With CHGNet 0.3.0 (machine-learned potential), we obtain for α-AuTi (-1.6% uniaxial strain along [001]) (remark: doubtful: it relaxed to a cell whose proportions differ from the given one's by over 8%) an energy relative to the unstrained cell of 1.227 meV/atom and a uniaxial stress, positive in tension of -1.436 GPa.

With MACE-MPA-0 (machine-learned potential), we obtain for AlRu2Nb (P4/mmm, tetragonal) (-1% biaxial strain in the (100) plane) an energy relative to the unstrained cell of 4.383 meV/atom and a mean in-plane stress, positive in tension of -4.712 GPa.

With SevenNet-l3i5 (machine-learned potential), we obtain for antiperovskite SnCa3O (+0.75% biaxial strain in the (110) plane) an energy relative to the unstrained cell of 0.888 meV/atom and a mean in-plane stress, positive in tension of 0.825 GPa.

Calculations on SnTiBa2O6 (P4/mmm, tetragonal) (+1.5% uniaxial strain along [001], other dimensions held) with PET-OMat-S (machine-learned potential) yield an energy relative to the unstrained cell of 2.388 meV/atom and a uniaxial stress, positive in tension of 3.595 GPa.

With PET-MAD-S 1.6 (machine-learned potential), we obtain for CoTaTi (Fmmm, orthorhombic) (+1.5% biaxial strain in the (010) plane) an energy relative to the unstrained cell of 3.911 meV/atom and a mean in-plane stress, positive in tension of 2.838 GPa.

Calculations on NaCl-type SrO (+3% biaxial strain in the (110) plane) with PET-OMAD-S (machine-learned potential) yield an energy relative to the unstrained cell of 16.28 meV/atom and a mean in-plane stress, positive in tension of 5.082 GPa.

Calculations on C40 CrSi2 (P6222) (-1% uniaxial strain along [11-20]) with r2SCAN meta-GGA yield an energy relative to the unstrained cell of 1.562 meV/atom and a uniaxial stress, positive in tension of -4.365 GPa.

Calculations on NpBr3 (P63/m) (+1.6% biaxial strain in the (0001) plane) with CHGNet 0.3.0 (machine-learned potential) (remark: doubtful: it relaxed to a cell whose proportions differ from the given one's by over 8%) yield an energy relative to the unstrained cell of 0.651 meV/atom and a mean in-plane stress, positive in tension of 0.176 GPa.

With PET-OMat-S (machine-learned potential), we obtain for cubic BaFeO3 (Pm-3m) (+1.2% uniaxial strain along [111]) an energy relative to the unstrained cell of 1.204 meV/atom and a uniaxial stress, positive in tension of 2.442 GPa.

Calculations on SnPbTe2 (P4/mmm, tetragonal) (-0.75% biaxial strain in the (001) plane) with PET-MAD-S 1.6 (machine-learned potential) yield an energy relative to the unstrained cell of 1.244 meV/atom and a mean in-plane stress, positive in tension of -0.830 GPa.

With r2SCAN meta-GGA, we obtain for In7GaP2As6 (Pmm2) (-1% biaxial strain in the (001) plane) an energy relative to the unstrained cell of 1.545 meV/atom and a mean in-plane stress, positive in tension of -0.901 GPa.

Calculations on cubic CaF2 (+3% biaxial strain in the (110) plane, other dimensions held) with MACE-MPA-0 (machine-learned potential) yield an energy relative to the unstrained cell of 12.00 meV/atom and a mean in-plane stress, positive in tension of 4.266 GPa.

Calculations on alpha-SnO (P4/nmm) (+2.4% uniaxial strain along [110]) with r2SCAN+D3(BJ) yield an energy relative to the unstrained cell of 5.631 meV/atom and a uniaxial stress, positive in tension of 4.332 GPa.

Calculations on TaNb2VN4 (Pmm2) (+2% biaxial strain in the (001) plane) with r2SCAN meta-GGA yield an energy relative to the unstrained cell of 18.72 meV/atom and a mean in-plane stress, positive in tension of 14.43 GPa.

Calculations on Cu2Pd8Fe (C2/m, monoclinic) (+1% biaxial strain in the (001) plane) with MACE-MPA-0 (machine-learned potential) yield an energy relative to the unstrained cell of 2.094 meV/atom and a mean in-plane stress, positive in tension of 2.256 GPa.

Calculations on wolframite-type MgWO4 (P2/c) (-0.5% biaxial strain in the (001) plane) with r2SCAN meta-GGA yield an energy relative to the unstrained cell of 0.601 meV/atom and a mean in-plane stress, positive in tension of -1.422 GPa.

With rev-vdW-DF2, we obtain for CuC2N3 (Cmcm, orthorhombic) (-2% uniaxial strain along [001]) an energy relative to the unstrained cell of 1.212 meV/atom and a uniaxial stress, positive in tension of -1.243 GPa.

With HSE06 hybrid DFT, we obtain for AlLaS3 (R-3c, rhombohedral) (+3% uniaxial strain along [1-100]) an energy relative to the unstrained cell of 4.176 meV/atom and a uniaxial stress, positive in tension of 2.362 GPa.

With Stillinger-Weber (force field), we obtain for Zn2HgCdS4 (I-42m, tetragonal) (+2% uniaxial strain along [001]) an energy relative to the unstrained cell of 1.756 meV/atom and a uniaxial stress, positive in tension of 1.270 GPa.

With PET-OMat-S (machine-learned potential), we obtain for SnIn3Ag8 (R3m, rhombohedral) (+3% uniaxial strain along [0001], other dimensions held) an energy relative to the unstrained cell of 5.761 meV/atom and a uniaxial stress, positive in tension of 2.787 GPa.

Calculations on cubic TiS2 (Fd-3m, cubic) (+2% biaxial strain in the (110) plane) with r2SCAN meta-GGA yield an energy relative to the unstrained cell of 4.957 meV/atom and a mean in-plane stress, positive in tension of 2.235 GPa.

Calculations on ZnBaO2 (P3121, trigonal) (-2.4% biaxial strain in the (10-10) plane, other dimensions held) with r2SCAN meta-GGA yield an energy relative to the unstrained cell of 13.90 meV/atom and a mean in-plane stress, positive in tension of -5.431 GPa.

Calculations on Pd7V (I4/mmm, tetragonal) (+1% biaxial strain in the (110) plane) with GFN1-xTB (tight binding) yield an energy relative to the unstrained cell of 1.927 meV/atom and a mean in-plane stress, positive in tension of 1.796 GPa.

With SevenNet-l3i5+D3(BJ) (machine-learned potential), we obtain for COSe (R3m, rhombohedral) (+3% biaxial strain in the (10-10) plane) an energy relative to the unstrained cell of 1.414 meV/atom and a mean in-plane stress, positive in tension of 0.210 GPa.